First-principles data

ScMn2Sb2 [P-3m1] (-1.2% biaxial strain in the (0001) plane) was studied in PBEsol, where its perpendicular strain ε_⊥ along the (0001) normal equals 1.493 %.
BiGe₂Sb₃Te₈ [R3m, No. 160] (under biaxial strain of -1.5% in the (0001) plane) was studied in rev-vdW-DF2, where its perpendicular strain ε_⊥ along the (0001) normal equals 1.670 %.
Sb2TeSe [P3m1] (+2% biaxial strain in the (0001) plane) was studied in PBE+D3(BJ), where its perpendicular strain ε_⊥ along the (0001) normal equals -2.198 %.
Within PBEsol, wurtzite CuCl [P63mc] (-1.5% biaxial strain in the (0001) plane) is found to have a perpendicular strain ε_⊥ along the (0001) normal of 1.691 %.
BiLi₆P [P6̄m2, No. 187] (under biaxial strain of +0.75% in the (0001) plane) was studied in PBE, where its perpendicular strain ε_⊥ along the (0001) normal equals -0.045 %.
MgS [P3m1, No. 156] (under biaxial strain of -1% in the (0001) plane) was studied in PBE, where its perpendicular strain ε_⊥ along the (0001) normal equals 0.789 %.
Within PBE+D3(BJ), β-GaSe [P6₃/mmc, No. 194] (under biaxial strain of +2.4% in the (0001) plane) is found to have a perpendicular strain ε_⊥ along the (0001) normal of -1.347 %.
Within PBEsol, HfO₆SnZn₂ [R3, No. 146] (under biaxial strain of +2% in the (0001) plane) (remark: doubtful) is found to have a perpendicular strain ε_⊥ along the (0001) normal of -1.862 %.
Within rev-vdW-DF2, S₅Se₃VW₃ [P3m1, No. 156] (under biaxial strain of +3% in the (0001) plane) is found to have a perpendicular strain ε_⊥ along the (0001) normal of -1.283 %.
S₅SeSn₃ [P3m1, No. 156] (under biaxial strain of -2.25% in the (0001) plane) was studied in PBE+D3(BJ), where its perpendicular strain ε_⊥ along the (0001) normal equals 1.936 %.
LaLuO₃ [P3m1, No. 156] (under biaxial strain of +1.2% in the (0001) plane) was studied in PBE, where its perpendicular strain ε_⊥ along the (0001) normal equals -1.312 %.
Within LDA, ordered In₀.₅Ga₀.₅P₀.₅As₀.₅ [R3m, No. 160] (under biaxial strain of -1.5% in the (0001) plane) is found to have a perpendicular strain ε_⊥ along the (0001) normal of 0.836 %.
Within PBE, GaIn₂O₆Sc [R3, No. 146] (under biaxial strain of +1.2% in the (0001) plane) is found to have a perpendicular strain ε_⊥ along the (0001) normal of -1.065 %.
wurtzite CSi (under biaxial strain of +1.5% in the (0001) plane) was studied in PBEsol, where its perpendicular strain ε_⊥ along the (0001) normal equals -0.305 %.
ordered Sn₀.₀₆₂₅Ge₀.₅₆₂₅Si₀.₃₇₅ [P3m1, No. 156] (under biaxial strain of +1.2% in the (0001) plane) was studied in PBE, where its perpendicular strain ε_⊥ along the (0001) normal equals -0.378 %.
MoSSe [P3m1, No. 156] (under biaxial strain of -1.5% in the (0001) plane) was studied in PBE+D3(BJ), where its perpendicular strain ε_⊥ along the (0001) normal equals 0.575 %.
S₃SeSnTi [P3m1, No. 156] (under biaxial strain of +2.4% in the (0001) plane) was studied in PBE+D3(BJ), where its perpendicular strain ε_⊥ along the (0001) normal equals -1.792 %.
Within PBE, ordered In₀.₅Ga₀.₅P [P3m1, No. 156] (under biaxial strain of -1.6% in the (0001) plane) is found to have a perpendicular strain ε_⊥ along the (0001) normal of 0.700 %.
Within PBE+D3(BJ), Br₂Ni [R3̄m, No. 166] (under biaxial strain of +1.6% in the (0001) plane) is found to have a perpendicular strain ε_⊥ along the (0001) normal of -1.022 %.
GaIn₂N₃ [P3m1, No. 156] (under biaxial strain of -4.5% in the (0001) plane) was studied in PBEsol, where its perpendicular strain ε_⊥ along the (0001) normal equals 2.920 %.
As₂Mn₂Sr [P3̄m1, No. 164] (under biaxial strain of +1% in the (0001) plane) was studied in PBEsol (remark: not the ground state), where its perpendicular strain ε_⊥ along the (0001) normal equals -0.554 %.
Within PBE, HfO₃Pb [R3m, No. 160] (under biaxial strain of -1% in the (0001) plane) is found to have a perpendicular strain ε_⊥ along the (0001) normal of 0.832 %.
Within PBEsol, 6H-SZn (under biaxial strain of -1.6% in the (0001) plane) is found to have a perpendicular strain ε_⊥ along the (0001) normal of 1.052 %.
AlAs₆In₅ [P3m1, No. 156] (under biaxial strain of -0.75% in the (0001) plane) was studied in LDA, where its perpendicular strain ε_⊥ along the (0001) normal equals 0.463 %.